DFT-r2SCAN run on BaAu2InBi (I-4m2) finished: mean atomic volume = 27.7 Å³ per atom
vdW-DF run on antifluorite GeMg2 finished: mean atomic volume = 22.9 Å³ per atom